Formula & Symmetry & Case & Functional & Remark & Result & lab value \\
\hline
Pb$_5$SnS$_4$Se$_2$(10-10) surface & P-3m1 & 10.9 Å thin film & MS2 & doubtful: it includes the strain energy of another functional's geometry & surface energy γ 0.40 J m⁻² & - \\
MgTiO$_3$ (magnesium titanium trioxide) & P-1 & - & PBEsol & - & calculated minimum direct band gap 3.580 eV & MgTiO3 (geikielite, R-3): band gap = 3.7 eV \\